Simulation summary

Compound; Symmetry; Method; Average distance d_avg from H to the 2 nearest atoms [Å]; Average distance d_avg from F to the 2 nearest atoms [Å]
Al2FH5; C2; r²SCAN; 1.706; 1.806